Relaxed structures from a DFT study of interstitial H near the interface of Al2O3 on Si(001)

They can include metastable forms and reference structures, such as a clean host or a free molecule. Learned potentials proposed many of the starting structures, and made any amorphous part.

A periodic cell (Al54H5O93Si104, charge +1), relaxed in r2SCAN:
256
Lattice="10.8885 0 0 0 10.8885 0 0.0498 0.3116 31.9149" pbc="T T T"
O 1.464 4.256 0.015
O 4.041 7.097 0.1
Si 8.371 2.58 0.541
Si 0.245 5.299 0.511
Si 5.111 5.923 0.522
Si 6.009 10.433 0.481
Si 7.742 8.765 0.621
Si 10.697 0.436 0.672
Si 2.571 3.194 0.673
Si 3.047 8.259 0.7
Si 6.87 1.337 1.832
Si 1.389 6.965 1.792
Si 6.813 6.976 1.823
Si 1.439 1.554 1.935
Si 9.575 4.166 1.859
Si 9.495 9.694 1.872
Si 4.109 4.343 1.97
Si 4.318 9.682 1.986
Si 5.521 2.841 3.137
Si 8.216 5.593 3.143
Si 2.849 0.161 3.213
Si 0.041 8.315 3.157
Si 8.211 0.136 3.336
Si 0.018 2.859 3.303
Si 2.714 5.663 3.296
Si 5.551 8.271 3.355
Si 6.867 4.219 4.523
Si 9.567 6.958 4.545
Si 1.427 9.678 4.529
Si 4.163 1.54 4.582
Si 1.393 4.249 4.627
Si 9.576 1.503 4.661
Si 4.116 6.961 4.655
Si 6.887 9.642 4.693
Si 0.084 0.131 5.941
Si 2.783 2.879 5.95
Si 5.505 5.564 5.927
Si 5.496 0.16 5.973
Si 8.205 2.892 5.957
Si 0.031 5.615 5.954
Si 2.759 8.342 5.959
Si 8.255 8.283 5.996
Si 1.426 1.501 7.312
Si 6.863 1.52 7.331
Si 4.151 4.229 7.304
Si 9.57 4.246 7.319
Si 6.857 6.921 7.318
Si 1.412 6.968 7.316
Si 4.122 9.684 7.328
Si 9.621 9.673 7.314
Si 2.765 0.143 8.693
Si 8.246 0.142 8.665
Si 0.046 2.863 8.662
Si 5.499 2.886 8.678
Si 2.798 5.597 8.653
Si 8.22 5.586 8.694
Si 0.072 8.335 8.68
Si 5.495 8.305 8.667
Si 4.145 1.508 10.011
Si 1.422 4.235 9.995
Si 9.576 6.998 10.012
Si 6.88 9.664 10.017
Si 9.583 1.504 10.059
Si 6.867 4.226 10.058
Si 4.151 6.938 10.051
Si 1.408 9.672 10.076
Si 5.541 0.174 11.347
Si 0.08 5.65 11.314
Si 0.019 0.126 11.447
Si 8.198 2.843 11.428
Si 2.776 2.862 11.35
Si 5.551 5.606 11.428
Si 2.78 8.296 11.404
Si 8.217 8.31 11.417
Si 9.557 4.34 12.638
Si 1.462 1.465 12.745
Si 4.183 4.172 12.689
Si 4.212 9.675 12.66
Si 6.834 1.481 12.833
Si 1.399 6.94 12.767
Si 6.92 6.951 12.847
Si 9.523 9.661 12.838
Si 0.21 3.119 13.849
Si 2.86 5.542 13.991
Si 5.538 8.401 14.1
Si 2.888 10.974 14.053
Si 5.454 2.848 14.172
Si 8.302 5.563 14.225
Si 10.883 8.267 14.154
Si 8.093 10.96 14.259
H 9.78 2.594 14.694
Si 4.165 6.971 15.28
Si 1.452 9.663 15.34
Si 1.502 4.242 15.401
Si 6.851 4.177 15.524
Si 4.09 1.464 15.569
Si 9.354 1.441 15.7
Si 9.594 6.955 15.682
Si 6.721 9.657 15.754
Si 0.494 0.599 16.388
Si 2.159 2.302 16.581
Si 5.704 5.876 16.648
Si 2.678 8.148 16.624
Si 0.503 5.837 16.767
Si 7.962 8.089 17.045
Si 5.53 0.41 17.147
Si 7.877 2.712 17.108
O 1.563 7.041 17.157
O 6.865 6.871 17.297
O 6.884 1.384 17.56
H 0.144 0.304 17.805
H 4.917 5.296 17.753
O 3.593 8.74 17.8
O 2.176 2.354 18.236
O 0.419 5.043 18.189
O 8.514 8.753 18.398
O 8.251 3.358 18.504
O 5.126 0.352 18.772
Al 1.592 0.86 19.309
Al 1.014 3.639 19.266
O 1.475 10.039 19.259
Al 6.979 0.869 19.468
Al 3.737 8.261 19.458
O 8.747 0.609 19.61
O 2.462 4.667 19.617
O 5.439 7.626 19.572
O 0.303 2.052 19.662
O 5.384 4.713 19.827
Al 1.145 6.058 19.775
O 7.907 5.613 19.88
Al 6.244 6.16 20.035
O 2.24 7.48 19.987
Al 8.628 9.622 19.951
O 10.681 7.221 20.098
Al 7.614 3.78 20.194
O 6.552 2.302 20.336
O 6.886 10.138 20.324
Al 0.848 8.795 20.356
O 2.851 1.048 20.543
Al 4.386 11.072 20.471
Al 9.807 1.591 20.64
Al 3.88 4.433 20.59
O 0.208 4.699 20.556
Al 9.125 6.613 20.727
O 4.263 9.371 20.734
O 10.164 9.644 20.802
Al 6.014 8.68 21.002
O 8.087 8.102 21.099
O 9.056 3.12 21.183
O 4.11 3.036 21.64
O 6.082 6.659 21.775
O 5.222 0.722 21.938
O 10.617 0.935 22.042
O 3.398 5.514 22.006
Al 2.756 1.95 22.071
Al 5.827 2.5 22.09
O 6.914 4.066 22.059
O 1.375 9.227 22.11
Al 10.457 4.413 22.166
O 1.481 3.176 22.338
O 9.081 5.672 22.254
Al 10.629 10.039 22.521
Al 4.644 6.476 22.763
O 6.217 9.14 22.759
O 7.356 1.672 22.915
Al 8.204 8.448 22.903
Al 6.665 10.932 22.928
Al 8.317 3.119 22.991
Al 2.17 4.669 22.988
O 0.716 5.626 23.052
Al 7.224 5.575 23.117
O 9.995 8.311 23.181
O 8.356 10.225 23.245
O 3.974 7.966 23.282
O 2.144 0.944 23.355
Al 2.425 8.784 23.413
O 10.059 3.157 23.474
Al 0.385 1.776 23.561
O 5.287 2.731 23.97
O 5.484 5.565 23.979
Al 10.899 7.001 23.959
O 7.65 7.149 23.966
O 10.729 10.841 24.247
O 7.939 4.344 24.322
Al 4.978 9.188 24.289
O 2.987 4.112 24.418
O 5.748 10.833 24.522
O 1.46 7.861 24.581
Al 4.746 4.205 24.714
O 3.213 9.801 24.691
Al 9.117 10.497 24.844
Al 2.165 0.459 25.105
Al 5.081 1.428 25.104
O 1.031 2.055 25.334
O 10.243 6.16 25.359
Al 8.863 5.063 25.602
O 3.453 1.591 25.719
Al 7.39 7.682 25.659
O 5.7 8.288 25.653
O 8.539 9.057 25.698
Al 2.304 3.175 25.869
O 8.559 0.627 26.189
Al 1.982 8.433 26.217
O 7.711 6.097 26.45
O 1.439 10.219 26.43
O 4.479 4.35 26.488
O 1.842 4.931 26.523
O 5.88 2.035 26.569
O 9.867 4.227 26.817
O 3.458 7.444 26.765
Al 0.275 5.741 26.917
Al 3.374 5.709 27.069
Al 7.355 1.381 27.184
O 0.786 7.518 27.189
Al 5.174 8.113 27.423
Al 8.222 9.756 27.369
O 2.718 2.91 27.749
Al 4.717 2.87 27.679
O 7.248 8.289 27.68
Al 0.405 10.865 27.734
Al 9.673 2.981 28
O 9.935 9.724 27.956
O 7.962 2.653 28.187
Al 7.608 6.588 28.177
O 7.046 10.891 28.212
O 10.613 1.52 28.338
O 5.648 6.547 28.266
O 4.673 9.43 28.381
O 9.431 6.885 28.533
Al 10.633 8.133 28.492
O 0.517 5.222 28.683
O 4.422 1.357 28.768
Al 2.694 1.542 28.947
Al 1.903 4.195 28.916
O 3.308 5.287 28.854
O 1.794 10.938 28.923
O 5.593 3.78 28.957
Al 5.447 10.759 29.114
O 7.955 5.225 29.3
Al 4.996 5.403 29.416
Al 7.274 3.639 29.534
Al 9.808 5.408 29.618
O 9.908 3.515 29.689
O 1.644 2.682 29.914
O 0.564 8.574 29.893
Al 10.844 2.067 30.178
Al 1.404 9.938 30.366
O 5.705 10.928 30.832
O 0.39 0.42 31.025
O 5.531 5.551 31.031
O 7.531 3.16 31.156
O 10.293 6.021 31.163
H 8.214 8.7 31.152
H 3.448 2.89 31.514
O 2.631 9.624 31.49
O 9.785 1.981 31.881

A periodic cell (Al54H5O93Si104, charge +1), relaxed in r2SCAN:
256
Lattice="10.8885 0 0 0 10.8885 0 0.0498 0.3116 31.9149" pbc="T T T"
O 1.466 4.241 0.024
O 4.046 7.085 0.101
Si 8.377 2.57 0.541
Si 0.249 5.287 0.516
Si 5.117 5.912 0.523
Si 6.016 10.419 0.482
Si 7.746 8.748 0.619
Si 10.705 0.428 0.669
Si 2.575 3.179 0.677
Si 3.053 8.247 0.702
Si 6.879 1.322 1.831
Si 1.396 6.951 1.795
Si 6.819 6.961 1.826
Si 1.445 1.539 1.941
Si 9.58 4.152 1.864
Si 9.504 9.68 1.862
Si 4.117 4.328 1.968
Si 4.326 9.667 1.989
Si 5.528 2.825 3.135
Si 8.22 5.576 3.148
Si 2.857 0.145 3.218
Si 0.045 8.303 3.154
Si 8.223 0.118 3.331
Si 0.024 2.842 3.308
Si 2.722 5.647 3.296
Si 5.558 8.255 3.36
Si 6.872 4.197 4.527
Si 9.574 6.945 4.542
Si 1.432 9.66 4.529
Si 4.174 1.524 4.583
Si 1.4 4.234 4.628
Si 9.585 1.48 4.664
Si 4.122 6.942 4.657
Si 6.902 9.624 4.691
Si 5.51 5.541 5.933
Si 0.092 0.108 5.95
Si 5.515 0.144 5.971
Si 2.789 2.86 5.952
Si 8.21 2.865 5.96
Si 0.037 5.604 5.952
Si 2.761 8.323 5.959
Si 8.264 8.263 6.001
Si 1.43 1.487 7.314
Si 6.873 1.498 7.346
Si 4.152 4.21 7.31
Si 9.572 4.233 7.306
Si 6.859 6.904 7.319
Si 1.415 6.953 7.323
Si 9.626 9.65 7.324
Si 4.129 9.673 7.31
Si 2.793 0.135 8.685
Si 8.263 0.116 8.69
Si 0.044 2.856 8.656
Si 5.5 2.863 8.69
Si 2.797 5.576 8.666
Si 8.214 5.552 8.693
Si 0.076 8.307 8.701
Si 5.491 8.294 8.659
Si 4.162 1.484 10.033
Si 1.431 4.201 10.004
Si 4.163 6.914 10.047
Si 9.598 6.922 10.016
Si 6.888 9.619 10.018
Si 9.616 1.488 10.062
Si 6.874 4.188 10.069
Si 1.458 9.648 10.057
Si 0.138 0.148 11.417
Si 5.565 0.15 11.378
Si 2.775 2.834 11.379
Si 0.064 5.565 11.351
Si 5.55 5.584 11.441
Si 8.216 8.216 11.392
Si 2.798 8.269 11.409
Si 8.198 2.806 11.458
H 8.399 10.836 11.824
Si 9.336 9.893 12.635
Si 4.133 4.203 12.697
Si 9.54 4.275 12.701
Si 1.344 6.957 12.74
Si 4.192 9.682 12.668
Si 1.429 1.523 12.808
Si 6.8 1.5 12.878
Si 6.903 6.941 12.857
Si 2.777 5.551 14.035
Si 10.834 2.92 14.059
Si 10.839 8.294 14.14
Si 5.543 8.428 14.105
Si 2.868 10.995 14.061
Si 5.41 2.888 14.204
Si 8.268 5.552 14.228
Si 8.088 0.19 14.38
Si 4.169 6.969 15.248
Si 1.401 9.685 15.318
Si 1.43 4.165 15.365
Si 6.825 4.196 15.55
Si 4.082 1.471 15.581
Si 9.494 1.662 15.557
Si 9.579 6.961 15.652
Si 6.741 9.68 15.764
Si 0.444 0.585 16.448
Si 2.142 2.266 16.607
Si 2.672 8.137 16.603
Si 5.681 5.895 16.669
Si 0.521 5.803 16.755
Si 5.565 0.444 17.144
Si 7.937 2.731 17.088
O 1.592 7 17.119
Si 7.962 8.093 17.059
O 6.846 6.893 17.305
O 6.935 1.4 17.542
H 4.868 5.354 17.774
O 3.566 8.748 17.781
H 0.117 0.252 17.859
O 0.415 5.055 18.2
O 2.187 2.36 18.259
O 8.528 8.745 18.41
O 8.284 3.368 18.5
O 5.155 0.388 18.766
Al 1.601 0.862 19.324
Al 1.027 3.64 19.27
O 1.503 10.039 19.281
Al 3.729 8.282 19.449
Al 7.002 0.886 19.458
O 8.762 0.615 19.621
O 2.472 4.677 19.611
O 5.43 7.636 19.569
O 0.314 2.056 19.674
O 5.391 4.721 19.822
Al 1.151 6.06 19.78
O 7.91 5.627 19.874
Al 6.244 6.172 20.031
O 2.244 7.485 19.983
Al 8.637 9.633 19.955
O 10.688 7.223 20.107
Al 7.63 3.792 20.183
O 6.569 2.315 20.331
O 6.892 10.15 20.314
Al 0.856 8.796 20.365
Al 4.407 0.205 20.462
O 2.869 1.059 20.547
Al 9.816 1.603 20.648
Al 3.888 4.441 20.587
O 0.23 4.697 20.567
Al 9.124 6.629 20.725
O 4.27 9.392 20.719
O 10.174 9.648 20.807
Al 6.015 8.695 20.995
O 8.09 8.115 21.1
O 9.066 3.135 21.184
O 4.124 3.047 21.639
O 6.086 6.668 21.771
O 5.234 0.736 21.937
O 10.624 0.941 22.049
O 3.4 5.519 22.005
Al 2.781 1.949 22.079
Al 5.841 2.512 22.085
O 6.923 4.077 22.059
O 1.382 9.226 22.116
Al 10.452 4.429 22.167
O 9.083 5.686 22.25
O 1.498 3.165 22.358
Al 10.64 10.045 22.526
Al 4.648 6.483 22.758
O 6.222 9.151 22.753
O 7.366 1.682 22.915
Al 8.208 8.457 22.905
Al 6.673 10.942 22.929
Al 8.325 3.129 22.992
Al 2.174 4.671 22.99
O 0.72 5.629 23.056
Al 7.228 5.585 23.116
O 9.999 8.317 23.186
O 3.983 7.976 23.277
O 8.361 10.233 23.252
O 2.162 0.935 23.355
Al 2.432 8.787 23.42
O 10.067 3.17 23.473
Al 0.405 1.794 23.553
O 5.295 2.739 23.971
O 5.489 5.575 23.976
Al 10.905 7.007 23.962
O 7.653 7.158 23.966
O 7.945 4.354 24.322
Al 4.986 9.193 24.29
O 10.744 10.841 24.251
O 2.996 4.125 24.423
O 5.752 10.839 24.521
O 1.468 7.861 24.584
Al 4.755 4.214 24.713
O 3.218 9.795 24.706
Al 9.131 10.5 24.848
Al 2.168 0.461 25.106
Al 5.088 1.435 25.103
O 1.041 2.063 25.327
O 10.251 6.165 25.363
Al 8.871 5.067 25.604
O 3.46 1.594 25.718
Al 7.399 7.687 25.66
O 5.709 8.295 25.654
O 8.55 9.06 25.702
Al 2.315 3.178 25.867
O 8.569 0.628 26.193
Al 1.995 8.439 26.217
O 1.445 10.224 26.434
O 4.49 4.354 26.488
O 1.85 4.93 26.534
O 7.719 6.101 26.451
O 5.889 2.037 26.569
O 9.875 4.23 26.82
O 3.469 7.446 26.765
Al 0.283 5.746 26.92
Al 3.385 5.712 27.07
Al 7.363 1.382 27.185
O 0.797 7.522 27.192
Al 5.184 8.115 27.423
Al 8.232 9.758 27.372
O 2.731 2.909 27.747
Al 4.727 2.872 27.679
O 7.257 8.292 27.683
Al 0.413 10.866 27.739
Al 9.68 2.983 28.001
O 9.943 9.726 27.963
O 7.97 2.654 28.188
Al 7.617 6.591 28.179
O 7.054 10.893 28.215
O 10.623 1.522 28.339
O 5.658 6.55 28.269
O 4.68 9.431 28.383
O 9.44 6.887 28.536
Al 10.643 8.134 28.494
O 0.524 5.226 28.686
O 4.433 1.359 28.771
Al 2.704 1.544 28.947
Al 1.912 4.197 28.905
O 3.317 5.288 28.854
O 1.805 10.939 28.926
O 5.602 3.78 28.957
Al 5.455 10.76 29.115
O 7.963 5.226 29.302
Al 5.005 5.403 29.416
Al 7.283 3.64 29.535
Al 9.816 5.409 29.62
O 9.915 3.515 29.691
O 1.653 2.686 29.91
O 0.574 8.574 29.896
Al 10.855 2.069 30.177
Al 1.417 9.936 30.367
O 5.711 10.92 30.834
O 0.403 0.42 31.024
O 5.541 5.545 31.032
O 7.537 3.156 31.157
O 10.299 6.015 31.17
H 8.213 8.678 31.15
H 3.448 2.87 31.517
O 2.638 9.617 31.496
O 9.793 1.974 31.88

A periodic cell (Al54H5O93Si104, charge +1), relaxed in r2SCAN:
256
Lattice="10.8885 0 0 0 10.8885 0 0.0498 0.3116 31.9149" pbc="T T T"
O 1.462 4.249 0.017
O 4.041 7.093 0.095
Si 8.372 2.578 0.535
Si 0.245 5.296 0.509
Si 5.112 5.921 0.517
Si 6.01 10.429 0.476
Si 7.742 8.759 0.613
Si 10.699 0.435 0.663
Si 2.571 3.188 0.67
Si 3.048 8.256 0.696
Si 6.872 1.333 1.825
Si 1.391 6.96 1.787
Si 6.814 6.972 1.818
Si 1.439 1.548 1.932
Si 9.574 4.161 1.856
Si 9.499 9.688 1.858
Si 4.111 4.337 1.962
Si 4.32 9.677 1.982
Si 5.521 2.835 3.129
Si 8.213 5.586 3.139
Si 0.04 8.309 3.149
Si 2.849 0.154 3.209
Si 8.215 0.128 3.323
Si 0.017 2.85 3.299
Si 2.715 5.656 3.288
Si 5.551 8.264 3.351
Si 6.865 4.211 4.518
Si 9.568 6.951 4.537
Si 1.426 9.668 4.523
Si 4.163 1.534 4.575
Si 1.393 4.241 4.619
Si 4.116 6.951 4.648
Si 9.576 1.491 4.655
Si 6.892 9.636 4.683
Si 0.082 0.118 5.936
Si 2.781 2.871 5.943
Si 8.201 2.879 5.948
Si 0.031 5.606 5.945
Si 5.5 5.552 5.924
Si 5.502 0.154 5.96
Si 2.758 8.33 5.952
Si 8.256 8.275 5.988
Si 1.425 1.489 7.303
Si 6.857 1.516 7.328
Si 4.143 4.22 7.303
Si 9.573 4.228 7.305
Si 6.859 6.911 7.308
Si 1.412 6.956 7.311
Si 4.13 9.672 7.309
Si 9.619 9.659 7.311
Si 2.782 0.135 8.67
Si 8.246 0.137 8.655
Si 0.049 2.853 8.656
Si 5.487 2.877 8.677
Si 2.788 5.584 8.658
Si 8.215 5.56 8.674
Si 0.068 8.315 8.678
Si 5.494 8.291 8.655
Si 4.131 1.502 10.015
Si 9.572 1.503 10.049
Si 1.417 4.217 10.006
Si 6.858 4.219 10.049
Si 4.152 6.927 10.044
Si 9.591 6.94 9.999
Si 1.436 9.652 10.044
Si 6.872 9.666 9.999
Si 5.519 0.153 11.343
Si 0.06 5.593 11.35
Si 0.097 0.169 11.398
Si 2.757 2.841 11.369
Si 8.196 2.856 11.421
Si 5.546 5.601 11.428
Si 8.182 8.249 11.36
Si 2.783 8.276 11.402
Si 9.767 9.438 12.581
Si 4.183 4.155 12.684
Si 9.545 4.291 12.698
Si 4.183 9.678 12.665
Si 1.418 1.521 12.809
Si 6.802 1.504 12.793
Si 1.438 6.875 12.757
Si 6.904 6.954 12.86
H 8.892 10.203 13.727
Si 10.843 2.947 14.048
Si 2.854 5.483 14.015
Si 5.525 8.425 14.101
Si 2.86 10.988 14.054
Si 5.442 2.856 14.182
Si 8.273 5.56 14.226
Si 0.066 8.195 14.159
Si 7.939 0.349 14.485
Si 4.142 6.979 15.261
Si 1.433 4.192 15.369
Si 1.427 9.686 15.352
Si 6.811 4.207 15.544
Si 4.067 1.478 15.571
Si 9.497 1.736 15.58
Si 9.584 6.943 15.673
Si 6.675 9.688 15.791
Si 0.417 0.584 16.43
Si 2.119 2.278 16.587
Si 2.661 8.154 16.615
Si 5.678 5.922 16.653
Si 0.508 5.815 16.758
Si 7.977 8.119 17.037
Si 7.912 2.764 17.09
O 1.56 7.031 17.139
Si 5.533 0.47 17.151
O 6.863 6.914 17.267
O 6.923 1.411 17.532
H 0.093 0.258 17.843
H 4.9 5.376 17.78
O 3.593 8.733 17.784
O 2.181 2.351 18.242
O 0.421 5.047 18.195
O 8.537 8.766 18.392
O 8.271 3.381 18.505
O 5.144 0.406 18.772
Al 1.601 0.866 19.315
Al 1.029 3.643 19.265
O 1.502 10.043 19.263
Al 3.74 8.275 19.449
Al 7.002 0.894 19.454
O 8.763 0.625 19.614
O 2.476 4.675 19.607
O 5.444 7.637 19.57
O 0.316 2.06 19.671
O 5.396 4.722 19.826
Al 1.154 6.064 19.769
O 7.913 5.633 19.874
Al 8.642 9.642 19.944
Al 6.249 6.172 20.038
O 2.25 7.487 19.984
O 10.692 7.229 20.097
Al 7.626 3.799 20.188
O 6.57 2.318 20.333
O 6.895 10.155 20.3
Al 0.86 8.801 20.355
Al 4.402 0.208 20.466
O 2.862 1.06 20.547
Al 9.817 1.61 20.644
Al 3.89 4.442 20.585
O 0.232 4.705 20.562
Al 9.13 6.633 20.722
O 4.276 9.394 20.715
O 10.178 9.656 20.798
Al 6.024 8.704 20.987
O 8.094 8.122 21.093
O 9.068 3.141 21.183
O 4.122 3.048 21.637
O 6.094 6.666 21.776
O 5.237 0.737 21.935
O 10.621 0.947 22.047
O 3.405 5.523 22.002
Al 2.772 1.958 22.074
Al 5.84 2.515 22.085
O 6.923 4.081 22.058
O 1.385 9.235 22.108
Al 10.458 4.431 22.163
O 9.088 5.691 22.248
O 1.493 3.177 22.35
Al 10.642 10.05 22.519
O 6.226 9.156 22.747
Al 4.651 6.487 22.757
O 7.367 1.687 22.915
Al 8.209 8.462 22.898
Al 6.675 10.947 22.928
Al 8.326 3.135 22.991
Al 2.176 4.678 22.986
O 0.723 5.636 23.053
Al 7.229 5.591 23.113
O 10.001 8.323 23.178
O 8.363 10.238 23.247
O 3.984 7.98 23.272
O 2.157 0.947 23.352
Al 2.433 8.793 23.412
O 10.067 3.174 23.474
Al 0.4 1.796 23.554
O 5.295 2.744 23.968
O 5.49 5.58 23.979
Al 10.905 7.013 23.956
O 7.656 7.164 23.962
O 10.744 10.847 24.247
O 7.945 4.36 24.319
Al 4.986 9.199 24.284
O 2.995 4.128 24.419
O 5.754 10.844 24.519
O 1.467 7.869 24.579
Al 4.754 4.218 24.71
O 3.22 9.806 24.694
Al 9.131 10.504 24.843
Al 2.168 0.466 25.102
Al 5.087 1.439 25.099
O 1.039 2.066 25.329
O 10.251 6.172 25.358
Al 8.871 5.075 25.599
O 5.708 8.3 25.648
O 3.459 1.599 25.715
Al 7.399 7.693 25.655
O 8.551 9.065 25.698
Al 2.313 3.183 25.864
O 8.568 0.633 26.188
Al 1.992 8.443 26.213
O 7.718 6.109 26.447
O 1.446 10.228 26.429
O 4.488 4.359 26.485
O 1.849 4.936 26.529
O 5.887 2.042 26.565
O 9.874 4.238 26.815
O 3.467 7.452 26.759
Al 0.282 5.751 26.915
Al 3.384 5.717 27.065
Al 7.362 1.388 27.179
O 0.795 7.527 27.188
Al 5.182 8.122 27.417
Al 8.231 9.765 27.368
O 2.728 2.916 27.743
Al 4.725 2.877 27.675
O 7.254 8.299 27.678
Al 0.412 10.873 27.731
Al 9.679 2.989 27.995
O 9.943 9.733 27.958
O 7.968 2.661 28.181
Al 7.615 6.598 28.174
O 7.053 10.9 28.21
O 10.621 1.529 28.333
O 5.655 6.556 28.263
O 4.678 9.438 28.375
O 9.437 6.894 28.532
Al 10.641 8.141 28.49
O 0.522 5.232 28.681
O 4.43 1.365 28.766
O 3.315 5.295 28.849
Al 2.701 1.55 28.943
Al 1.91 4.203 28.902
O 1.801 10.945 28.921
O 5.6 3.787 28.952
Al 5.453 10.766 29.109
O 7.961 5.233 29.296
Al 5.003 5.41 29.41
Al 7.28 3.647 29.528
Al 9.814 5.415 29.614
O 9.912 3.522 29.686
O 1.65 2.691 29.906
O 0.571 8.579 29.892
Al 10.852 2.075 30.171
Al 1.412 9.944 30.362
O 5.707 10.927 30.828
O 0.397 0.426 31.018
O 5.537 5.553 31.026
H 8.212 8.693 31.145
O 7.533 3.162 31.15
O 10.294 6.023 31.164
H 3.448 2.882 31.512
O 2.634 9.626 31.49
O 9.787 1.981 31.875
